Calculated properties

| Compound | Space group | System | Functional | Remark | Result | measured |
|---|---|---|---|---|---|---|
| Ba$_{2}$ZrTiO$_{6}$ | Amm2, #38 | under biaxial strain of -2% in the (100) plane | PET-MAD-S 1.6+D3(BJ) (machine-learned potential) | without LO-TO splitting | ω$_{max}$(Γ) 675 1/cm | - |
| Mn3Co2Ni7 | P2/m | +1.6% biaxial strain in the (001) plane | PBEsol | - | unit cell dimension a 5.032 Å; unit-cell parameter b 3.522 Å; c lattice constant 7.729 Å; ρ 8.827 g/cc; mean nearest-neighbour (NN) spacing 2.448 Å; shortest Mn nearest-neighbour distance 2.441 Å | - |
| IrCu$_{2}$ | P$\bar{3}$m1, #164 | under biaxial strain of -3% in the (0001) plane | CHGNet 0.3.0 (machine-learned potential) | - | elastic strain energy 33.46 meV atom⁻¹; mean in-plane stress σ$_{∥}$ (positive = tensile) -14.95 GPa | - |
| WSnTe$_{4}$ | Pmn2$_{1}$, #31 | - | LDA | doubtful: it includes the strain energy of another functional's geometry | ΔH$_{f}$ 0.02 eV/atom | - |
| In2GaPAs2 | Immm | at 2 GPa | PBE | - | density of states within about 0.2 eV of the Fermi energy 0.517 states/eV per atom | - |
| antiperovskite Co$_{3}$SnC | Pm$\bar{3}$m, #221 | under biaxial strain of +1.2% in the (001) plane | WC | - | density of states within about 0.2 eV of the Fermi energy 0.801 states/eV per atom; spin polarization near the Fermi level -16.37 %; maximum site-projected spin moment 0.574 μB; elastic strain energy 3.822 meV atom⁻¹; mean in-plane stress σ$_{∥}$ (positive = tensile) 4.611 GPa | - |
| MnFe$_{2}$Co$_{2}$ | Imm2, #44 | - | PBEsol | doubtful | total magnetic moment per atom 0.66 μB per atom | - |
| NiAgCu$_{2}$ | I$\bar{4}$m2, #119 | -2.4% [110] uniaxial strain | EAM (force field) | - | volume per atom 13.2 A^3/atom | - |
| CdHgTe$_{2}$ | P$\bar{4}$m2, #115 | - | Stillinger-Weber (force field) | - | volume per atom 33.8 A^3/atom | - |
| Cu$_{2}$SbBr | R$\bar{3}$m, #166 | - | PET-OMat-S (machine-learned potential) | - | G$_{H}$ 18.31 GPa; isotropic Young's modulus in the Voigt–Reuss–Hill (VRH) scheme 49.70 GPa; C$_{11}$ 85.26 GPa; C$_{12}$ 49.90 GPa; C$_{13}$ 37.39 GPa; C$_{33}$ 101.6 GPa | - |
| YVO3 | Pm-3m | - | PBE | not the ground state | ρ 5.582 g/cc; mean nearest-neighbour (NN) spacing 2.070 Å; unit cell dimension a 3.823 Å; average nearest-neighbor distance at the 6-coordinate V site 1.912 Å | - |
| CoNi2Si6 | I4/mmm | at 6 GPa | PBEsol | - | calculated bandgap 0.00 eV | - |
| zirconium oxide | P4$_{2}$/nmc, #137 | -0.75% [110] uniaxial strain | PBEsol | - | calculated bandgap 4.01 eV | unstrained ZrO2 (tetragonal, P42/nmc): band gap = 5.8 eV |
| FeNi$_{9}$ | P$\bar{6}$m2, #187 | - | PET-OMat-S (machine-learned potential) | - | volume per atom 10.9 A^3/atom | - |
| Re2FeCu | Pmm2 | -1.2% uniaxial strain along [001] | PBE | - | longest center-to-vertex distance in the Cu coordination polyhedron 2.695 Å; mean transverse strain ε$_{trans}$ 0.382 % | - |
| WMo | Cmmm | +2% biaxial strain in the (001) plane | LDA | doubtful: the k-mesh, or the interpolation on it, may be too coarse | density of states within about 0.2 eV of the Fermi energy 0.540 states/eV per atom | - |
| silicon(IV) oxide | I4$_{1}$/amd, #141 | - | MACE-MPA-0 (machine-learned potential) | - | energy relative to the P1 phase 226.2 meV atom⁻¹ | - |
| aluminium nitride | Fm$\bar{3}$m, #225 | under an applied pressure of 3 GPa | r2SCAN | - | hole conductivity effective mass (directional harmonic mean) 0.579 m_0 | - |
| Ba2FeTaO6 | P4/mmm | +1.2% uniaxial strain along [100] | MACE-MPA-0 (machine-learned potential) | not the ground state | volume per atom 14.0 A^3/atom | - |
| SrPbHf$_{2}$O$_{6}$ | P4/mmm, #123 | - | PBEsol | doubtful | hole conductivity effective mass (directional harmonic mean) 1.528 m_0 | - |
| Li$_{7}$TaO$_{6}$ | R3, #146 | under biaxial strain of +0.5% in the (0001) plane | MACE-MPA-0 (machine-learned potential) | - | volume per atom 9.6 A^3/atom | - |
| CrTaS$_{2}$Se$_{2}$ | P3m1, #156 | under biaxial strain of -0.75% in the (0001) plane | rev-vdW-DF2 | - | unit cell dimension a 3.240 Å; c lattice constant 12.39 Å; ρ 6.705 g/cc; mean nearest-neighbour (NN) spacing 2.430 Å; shortest Cr nearest-neighbour distance 2.329 Å; longest center-to-vertex distance in the Cr coordination polyhedron 2.451 Å | - |
| HfTiGeSi$_{3}$ | C2, #5 | under biaxial strain of +2.4% in the (001) plane | PBE | - | density of states within about 0.2 eV of the Fermi energy 0.351 states/eV per atom; elastic strain energy 14.71 meV atom⁻¹; mean in-plane stress σ$_{∥}$ (positive = tensile) 5.903 GPa | - |
| CsCl-type TaW | - | - | PBEsol | - | density of states within about 0.2 eV of the Fermi energy 0.735 states/eV per atom; mean Fermi speed 6.730 10⁵ m/s | - |